First-principles data

compound, case, method, remark, result
B-Ta₂O₅, "As_O center, 8f site, 2-fold Ta coordination, ⟨d⟩ = 1.92 Å", HSE06, -, "d_NN(As–O) at q = +7 1.78 Å; As displacement from the ideal lattice site, charge state +7 2.12 Å"
inward hopping of O atoms at the NiSi(010) surface with Ni/Si termination, "with b < a < c, the weakest-bound member of an adsorbed layer of O at 5.2 atoms/nm² (3 per cell), the others staying on the surface, from the most stable surface site into the most stable site in the first 2.15 Å beneath the surface", r2SCAN+rVV10 + harmonic transition-state theory on rescaled rev-vdW-DF2 geometries and vibrations, not checked against measurements; a lower route may have been missed, decadic logarithm of the 200 °C rate coefficient in s⁻¹ -12.5; decadic logarithm of the 300 °C rate coefficient in s⁻¹ -8.0; decadic logarithm of the 400 °C rate coefficient in s⁻¹ -4.9